DFT results

HSE06 hybrid DFT run on silicon (Si), nearest-neighbor Crᵢ–Ge(Si) pair, charge +1, spin 5/2, about C2v symmetry, nucleus: Si with 4 Si at 2.33 to 2.35 Å, 4.8 Å from the atom with the most spin, mean of 2 alike (remark: the isotropic part lacks core polarization) finished: isotropic ²⁹Si hyperfine coupling a = -3.24 MHz, axial ²⁹Si hyperfine coupling b (A∥ = a + 2b) = -0.18 MHz
PBEsol on HSE06 geometries run on α-quartz SiO2 (P3221), vacancy of Si, charge -1, spin 1/2, about C1 symmetry, nucleus: Si with 4 O at 1.61 to 1.64 Å, 3.68 Å from the atom with the most spin (remark: this charge is never the stable one; the isotropic part lacks core polarization) finished: isotropic ²⁹Si hyperfine coupling a = 0.09 MHz, axial ²⁹Si hyperfine coupling b (A∥ = a + 2b) = 0.56 MHz
PBEsol on HSE06 geometries run on 4H-silicon carbide (P6₃mc), Nᵢ, 4H polytype, charge +2, spin 1/2, about Cs symmetry, nucleus: Si with 3 C at 1.83 to 1.86 Å and 1 N at 1.84 Å, 1.84 Å from the atom with the most spin, mean of 2 alike (remark: the isotropic part lacks core polarization) finished: isotropic ²⁹Si hyperfine coupling a = 5.55 MHz, axial ²⁹Si hyperfine coupling b (A∥ = a + 2b) = -0.47 MHz
r2SCAN on HSE06 geometries run on beta-Si3N4 (P63/m), Si on N's site, charge +2, spin 1/2, on the N site with 3 Si at a mean 1.73 Å, about C1 symmetry, nucleus: Si with 3 N at 1.68 to 1.70 Å and 1 Si at 2.33 Å, 2.33 Å from the atom with the most spin (remark: the isotropic part lacks core polarization) finished: isotropic ²⁹Si hyperfine coupling a = -75.8 MHz, axial ²⁹Si hyperfine coupling b (A∥ = a + 2b) = -17.6 MHz
PBEsol on HSE06 geometries run on Si2N2O (Cmc21), F on O's site next to interstitial H, charge -1, spin 1/2, about Cs symmetry, nucleus: Si with 1 H at 1.76 Å, 3 N at 1.79 to 1.81 Å, 1 F at 1.90 Å and 1 Si at 2.47 Å, with the most spin, mean of 2 alike (remark: this charge is never the stable one; the isotropic part lacks core polarization) finished: isotropic ²⁹Si hyperfine coupling a = -281 MHz, axial ²⁹Si hyperfine coupling b (A∥ = a + 2b) = -22.0 MHz